Calculated properties

Q: What does DFT (PBEsol) give for a slab model of the (001) surface of HfCoAl$_2$ (~13 Å thick, indexed on the ordered crystal's axes, outermost Al replaced by Sn)?
A: The mean distance to the nearest neighbour is 2.494 Å, the height between the outermost atoms is 12.90 Å and the distance from a replaced site to the nearest atom of the rest of the film is 2.613 Å.